{"formula": "Ta at the Σ3 [1-10] symmetric tilt grain boundary with (111) boundary plane in bcc Mo", "case": "substitutional (Mo replaced), solute loading 5.82 atoms per nm²", "xc": "PBEsol + Landauer transport", "remark": "the same calculation in r2SCAN missed its lab check on pure metals' clean boundaries; the solute hardly binds there; the solute's site lies off the boundary plane; the functionals differ widely on the added resistance; may not be converged", "segregation-induced change in GB specific resistance [fΩ m²]": 0.035, "area-specific resistance [fΩ m²]": 0.808, "electron reflection coefficient R (mean) [%]": 50.2, "G/A (Landauer) [×10¹⁵ S/m²]": 0.6219}
{"formula": "W5Si3", "sg": "I4/mcm", "case": "off-center O on W's site, the 16k W site", "xc": "DFT-r2SCAN", "remark": "not checked against measurements", "relative formation energy of O (most stable site = 0) under extreme W-rich conditions, at which a native defect forms at no energy cost [eV]": 0.63, "relative formation energy of O (most stable site = 0) under extreme Si-rich conditions, at which a native defect forms at no energy cost [eV]": 0.23, "formation energy above that of the most favorable O site, for chemical potentials at the middle of their allowed range [eV]": 0.23}